Computed values

PBE run on ordered Al0.25In0.75P0.5As0.5 [Fmm2, no. 42] finished: average bond length from Al to its 4 closest atoms = 2.444 Å
r²SCAN run on ordered Ta0.25Nb0.75As0.25P0.75(010) [Cm, no. 8], t_film = 6.7 Å finished: work function Φ = 4.82 eV
SCAN run on D022-TiGa3 [I4/mmm], (100) surface, 7.6 Å film finished: work function Φ = 4.53 eV
TPSS run on bcc Fe [Im-3m] finished: N(E) within ~0.4 eV of E_F = 1.018 states/eV per atom, spin polarisation in the vicinity of the Fermi level = 17.96 %, highest spin magnetic moment among all atomic sites = 2.253 μ_B; vs measured: ordered moment 2.175 μB (α, for Fe, 300 K, spin moment)
LDA run on SnPb3O4 [I4mm] finished: calculated energy gap = 0.86 eV
PBEsol run on Ir3RuSe8 [R-3, no. 148] finished: E_form = -0.34 eV/atom
r²SCAN+D4 run on CuAg3Br4 [P-43m, no. 215] finished: average volume per atom = 27.8 Å³/atom
revPBE run on hcp Sc [P6_3/mmc, no. 194], substitutional Ti dopant, 1 out of 36 (remark: doubtful: it includes the strain energy of another functional's geometry) finished: energy of substitution = 0.32 eV
CHGNet 0.3.0 (machine-learned potential) run on Au(001), t_film = 4.2 Å finished: surface formation energy = 0.43 J m⁻²; vs measured: Au (Fm-3m): mean surface energy 1.41 J/m² (near melting point)
rev-vdW-DF2 run on ordered Ge0.5Sn0.5O2(010) [Cmmm, no. 65], t_film = 6.6 Å finished: ionization energy = 7.88 eV
LDA run on SrLa3Si8 [C222, no. 21] finished: N(E) within ~0.4 eV of E_F = 0.451 states/eV per atom, ΔE_mix vs. I41/amd SrSi2 and I41/amd LaSi2 = 0.864 meV per atom
HSE03 run on ordered AgAsS1.5Se1.5 [Cm, no. 8] finished: calculated energy gap = 0.83 eV
LDA run on Al2Cu [P-3m1], neutral C interstitial, 27-atom cell finished: N(E) within ~0.4 eV of E_F = 0.284 states/eV per atom
r²SCAN run on NbAu [Pm-3m, no. 221] finished: N(E) within ~0.4 eV of E_F = 1.214 states/eV per atom
LDA run on MoGe2(001) [Pnma, no. 62], t_film = 17.1 Å finished: work function Φ = 4.24 eV
SCAN run on Be2Li [Fd-3m], neutral Li-on-Be antisite, 48-atom cell finished: N(E) within ~0.4 eV of E_F = 0.253 states/eV per atom
PBEsol run on SnSi5(100) [I-4m2, no. 119], d_slab = 7.9 Å, hydrogen termination finished: γ (relative to bulk and molecular H2) = 0.187 J m⁻²
LDA run on ZrSiC2(10-10) [P6_3mc, no. 186], t_film = 11.4 Å finished: ionization energy = 3.39 eV
PBEsol run on alpha-CTa2, neutral vacancy on the Ta sublattice, 27-atom simulation cell finished: mean outward displacement of first-shell atoms from the defect site = 0.053 Å, largest host-atom relaxation distance = 0.055 Å
r²SCAN+rVV10 run on ZrSe3 [P21/m], sheet, 1 layer finished: ionization energy = 5.54 eV
WC run on Ga2Al2GeO8(001) [C2/m, no. 12], t_film = 15.2 Å finished: ionization energy = 6.76 eV
r²SCAN run on In7P2As5 [R3m, no. 160], neutral vacancy on the As sublattice (site 2 of 5), 42-atom simulation cell (remark: doubtful) finished: total magnetic moment per cell = 0.989 μ_B
r²SCAN run on zincblende FeN(110) [F-43m, no. 216], t_film = 7.5 Å (remark: doubtful) finished: N(E) within ~0.2 eV of E_F = 0.525 states/eV per atom
PET-MAD-S 1.6+D3(BJ) (machine-learned potential) run on Bi2Sb2SSe5 [C2/m] finished: K_0 = 38 GPa
PBE run on ordered W0.25Mo0.75Se0.75Te1.25 [P3m1, no. 156], neutral vacancy on the Se sublattice (site 3 of 3), 36-site supercell, all Δμ = 0 relative to the elemental phases (remark: doubtful: it includes the strain energy of another functional's geometry) finished: formation enthalpy = 2.91 eV
rev-vdW-DF2 run on LuNi2B2C(100) [I4/mmm, no. 139], t_film = 6.9 Å (remark: doubtful: it includes the strain energy of another functional's geometry) finished: surface formation energy = 2.55 J m⁻²
HSE06 run on MgBrI, two-dimensional structure finished: ionization energy = 6.84 eV
WC run on BiSbSe3(100) [Pnma, no. 62], t_film = 11.6 Å (remark: doubtful: it includes the strain energy of another functional's geometry) finished: surface formation energy = 0.18 J m⁻²
PBEsol run on ZrO2 [P42/nmc], (100) surface, 3.6 Å film (remark: doubtful: it includes the strain energy of another functional's geometry) finished: surface formation energy = 0.93 J m⁻²; vs measured: ZrO2 (tetragonal, P42/nmc): mean surface energy 0.9 J/m² (powder, nanostructure, surface enthalpy, nanocrystalline, area from XRD crystallite size, oxide melt solution calorimetry)
PBEsol run on CaY2Te2Se2 [P2/m] finished: isotropic aggregate V_P = 3.859 km/s, v_t (polycrystal) = 2.280 km/s, Θ_D (elastic) = 240.7 K
r²SCAN run on YCo2B2(101) [I4/mmm, no. 139], t_film = 6.6 Å (remark: doubtful: it includes the strain energy of another functional's geometry) finished: surface formation energy = 2.62 J m⁻²
r²SCAN run on CuAl7 [C2/m, no. 12], substitutional In impurity at the Al site (site 1 of 4), 1 out of 21 finished: N(E) within ~0.4 eV of E_F = 0.349 states/eV per atom